Crystal	Symmetry	System	Functional	Result
tetragonal LaOAt	P4/nmm	-	HSE06+D3	calculated energy gap 4.25 eV
tetragonal MgLa$_{2}$Co$_{2}$(101) slab	P4/mbm	d$_{slab}$ = 8.7 Å	HSEsol+SOC	electronic density of states near the Fermi level (within about 0.2 eV) 0.530 states/eV per atom